First-principles data

Within r2SCAN+U+rVV10, rhombohedral Mg2MnWO6 (magnesium manganese tungsten oxide) (space group R3) is found to have a theoretical density of 5.91 g/cm^3 and an energy relative to the most stable decomposition products of 19 meV/atom.
Mg3Pt4Ga (space group R3) was studied in r2SCAN meta-GGA, where its theoretical density equals 12.20 g/cm^3, its energy relative to the most stable decomposition products equals 117 meV/atom, its atomisation energy per atom equals 4.60 eV per atom and its electronic DOS g(EF) equals 0.29 per eV per atom.
PrMg6Si2 (space group P4/mmm) was studied in r2SCAN meta-GGA, where its theoretical density equals 2.91 g/cm^3, its energy relative to the most stable decomposition products equals 20 meV/atom and its electronic DOS g(EF) equals 0.32 per eV per atom.
Within r2SCAN meta-GGA, wolframite-type MgWO4 (space group P2/c) is found to have a theoretical density of 6.89 g/cm^3, an energy relative to the most stable decomposition products of -99 meV/atom and an atomisation energy per atom of 6.16 eV per atom. Experiment gives it a density of 6841 kg/m³, or 6.841 g/cm³.